Simulation summary

When Hf2ZrS2Se2Te2 (space group C2) is calculated with PET-OMat-S (machine-learned potential) (remark: doubtful: it includes the strain energy of another functional's geometry), the formation energy is -1.25 eV/atom.

We ran DFT-PBEsol on hexagonal Pd2Ge (space group P-62m) and found that its formation energy is -0.58 eV/atom.

When Sb2SSeTe (space group R3m) is calculated with r2SCAN+D3(BJ), the formation energy is -0.23 eV/atom.

When a freestanding sheet of BiSc3Se2S4 is calculated with revTPSS (remark: doubtful: it includes the strain energy of another functional's geometry), the formation energy is -1.49 eV/atom.

When MoFeP (space group Pnma) is calculated with MACE-MPA-0 (machine-learned potential), the formation energy is -0.62 eV/atom.

When a sheet of MoW3Te8 is calculated with rSCAN (remark: doubtful: it includes the strain energy of another functional's geometry), the formation energy is -0.17 eV/atom.

We ran PET-OMAD-S (machine-learned potential) on CsK3Cl2I2 (space group I4/mmm) and found that its formation energy is -1.75 eV/atom.

When Cd2TiSnO6 (space group R3) is calculated with DFT (LDA), the formation energy is -2.05 eV/atom.

When orthorhombic GeSe is calculated with DFT-PBE (remark: doubtful: it includes the strain energy of another functional's geometry), the formation energy is -0.23 eV/atom. Experimentally, it has a formation enthalpy of -50.3 kJ/mol (298.15 K, fluorine combustion calorimetry).

When Ga6Te4SeS (space group Cm) is calculated with PET-MAD-S 1.6+D3(BJ) (machine-learned potential), the formation energy is -0.52 eV/atom.

We ran DFT (r2SCAN) on Pt4Ni3 (space group Cm) (remark: doubtful: it includes the strain energy of another functional's geometry) and found that its formation energy is -0.08 eV/atom.

We ran DFT-PBEsol on Heusler TiRu2Al (space group Fm-3m) and found that its formation energy is -0.74 eV/atom.

We ran DFT (r2SCAN) on GaB2Al3N6 (space group P31m) and found that its formation energy is -1.20 eV/atom.

When HfZrO2STe (space group P2_1) is calculated with DFT (LDA), the formation energy is -2.51 eV/atom.

When LiNa2AgO2 (space group C2/c) is calculated with r2SCAN+rVV10, the formation energy is -1.12 eV/atom.

We ran MACE-MPA-0+D3(BJ) (machine-learned potential) on HgZnS2 (space group R3m) and found that its formation energy is -0.50 eV/atom.

We ran MACE-MPA-0 (machine-learned potential) on Si5GeN8 (space group R-3m) and found that its formation energy is -0.82 eV/atom.

We ran PET-MAD-S 1.6 (machine-learned potential) on B2CTe (space group P3m1) (remark: doubtful: it includes the strain energy of another functional's geometry) and found that its formation energy is 0.75 eV/atom.

When InGaP2 (space group P3m1) is calculated with PET-MAD-S 1.6+D3(BJ) (machine-learned potential), the formation energy is -0.39 eV/atom.

When VCoSi (space group F-43m) is calculated with DFT (r2SCAN), the formation energy is -0.54 eV/atom.

When ilmenite MgSnO3 is calculated with DFT (r2SCAN), the formation energy is -2.35 eV/atom.

We ran PBE+D3(BJ) on Zn2In2S5 (space group P6_3mc) and found that its formation energy is -0.68 eV/atom.

We ran PET-OMat-S (machine-learned potential) on SrCaN (space group P2/m) and found that its formation energy is -0.68 eV/atom.

When TlGaSSe (space group P3m1) is calculated with SevenNet-0+D3(BJ) (machine-learned potential), the formation energy is -0.40 eV/atom.

We ran PET-MAD-S 1.6 (machine-learned potential) on Li2AuGa (space group F-43m) and found that its formation energy is -0.52 eV/atom.

When Hg3ZnSe2S2 (space group Pm) is calculated with DFT (LDA), the formation energy is -0.36 eV/atom.

When GeSiO4 (space group P21/c) is calculated with DFT-PBEsol (remark: doubtful: it includes the strain energy of another functional's geometry), the formation energy is -2.16 eV/atom.

We ran DFT-PBEsol on Ba3NBi (space group Pm-3m) and found that its formation energy is -0.79 eV/atom.

When Ga2AlSb2As (space group Cm) is calculated with optB88-vdW (remark: doubtful: it includes the strain energy of another functional's geometry), the formation energy is -0.24 eV/atom.

When WAlN2 (space group P3m1) is calculated with vdW-DF-C09 (remark: doubtful: it includes the strain energy of another functional's geometry), the formation energy is -0.95 eV/atom.

When RuNi2Si6 (space group Immm) is calculated with PET-OMat-S (machine-learned potential), the formation energy is -0.37 eV/atom.

We ran DFT (LDA) on Sc5AlN6 (space group P2/m) (remark: doubtful: it includes the strain energy of another functional's geometry) and found that its formation energy is -2.21 eV/atom.